First-principles data

1. amorphous In-Ga-Zn oxide (In:Ga:Zn = 1:4:1), O atom (bonded to 1 In and 2 Ga; 3.10 Å from the defect) at an O vacancy (charge +2; the missing O was bonded to 2 Ga and 1 Zn; nearest metals Zn at 2.0 Å, Ga at 2.3 Å, Ga at 2.6 Å, In at 3.0 Å and Ga at 3.7 Å): r²SCAN (remark: such values missed their lab check; a learned potential made the glass; includes a lasting rearrangement of the glass) ¹⁷O quadrupole coupling constant (C_Q) 6.32 MHz, η_Q 0.45
2. amorphous indium gallium zinc oxide with an atomic ratio of In:Ga:Zn = 10:1:1, O atom (bonded to 3 In and 1 Zn; 3.96 Å from the defect) at interstitial H (charge -1; as H on metal; nearest metals In at 1.8 Å, Zn at 2.7 Å, In at 2.9 Å, In at 3.3 Å and Ga at 3.3 Å): LAK on r2SCAN geometries (remark: such values missed their lab check; a learned potential made the glass; the structure isn't a minimum in HSE06; usually not the lowest form at this charge; the sign means little, as η is near 1) ¹⁷O quadrupole coupling constant (C_Q) 1.10 MHz
3. amorphous indium-zinc oxide (2:1 In:Zn), O atom (bonded to 4 In; 2.12 Å from the defect) at an O vacancy holding two H (charge +2; as one H on metal and a hydroxyl; the missing O was bonded to 3 In and 1 Zn; nearest metals In at 2.1 Å, In at 2.1 Å, In at 2.6 Å, Zn at 2.9 Å and In at 3.2 Å): r²SCAN (remark: such values missed their lab check; a learned potential made the glass) ¹⁷O quadrupole coupling constant (C_Q) 2.92 MHz, η_Q 0.54
4. amorphous Ga-Zn oxide (Ga:Zn = 2:1), O atom (bonded to 3 Ga; 3.66 Å from the defect) at an O vacancy holding two H (charge +2; as one H on metal and a hydroxyl; the missing O was bonded to 2 Ga and 2 Zn; nearest metals Ga at 1.9 Å, Zn at 1.9 Å, Ga at 2.4 Å, Zn at 2.5 Å and Zn at 3.3 Å): HSE06 on r2SCAN geometries (remark: such values missed their lab check; a learned potential made the glass) ¹⁷O quadrupole coupling constant (C_Q) 5.29 MHz